Calculated properties

Formula & System & Method & Result \\
\hline
gaseous Mo(CH2CHCH2)Cp(CO) & - & ωB97X-D3(BJ) & dipole moment μ 2.47 D \\
an isolated pair of neutral Ti and Sb atoms & lowest electronic state found, positive if the Sb end is positive & scalar-relativistic r2SCAN & dipole moment at a separation of 2 Å -4.14 D; dipole moment at a separation of 2.2 Å -5.00 D; dipole moment at a separation of 2.4 Å -5.31 D \\
gaseous ZnCl(OH) & name: chloro(hydroxo)zinc & ωB97M-V without VV10//ωB97X-D3(BJ) & μ 1.60 D \\
gaseous In(CH3)Cl2 & - & ωB97X-D3(BJ) & dipole moment μ 3.75 D \\
gaseous GaH3(thf) & thf: tetrahydrofuran & PBE0-D3(BJ) & electric dipole moment 4.78 D; ε$_{HOMO}$ -7.52 eV; calculated ΔE$_{HOMO}$-LUMO 7.10 eV; zero-point vibrational correction 366.6 kJ mol⁻¹; absolute entropy at 298 K (standard state) 385 J/(mol K); strongest infrared absorption peak, harmonic wavenumber 752 cm-1 \\
isolated neutral O–Ar diatomic system & sign convention: + for a positive Ar end, state: lowest found & scalar-relativistic r2SCAN & dipole moment at a separation of 0.8 Å -2.49 D; dipole moment at a separation of 0.9 Å -1.39 D; dipole moment at a separation of 1 Å -0.25 D; dipole moment at a separation of 1.1 Å 0.77 D; dipole moment at a separation of 1.2 Å 1.59 D; dipole moment at a separation of 1.3 Å 2.20 D \\
gaseous Si(CH3)3(CH2SiH2CH2SiH2OCH3) & - & ωB97X-D3(BJ) & dipole moment μ 1.32 D \\
gaseous MoH(OB(OSiH3)2)Cp2 & - & ωB97X-D3(BJ) & dipole moment μ 5.16 D \\